Task: estimate the vdW-DF2 result for NiTiO3 (space group R3) (remark: doubtful: it includes the strain energy of another functional's geometry).
Answer: E − E(R32 order, 88% unlike pairs) 8.747 meV per atom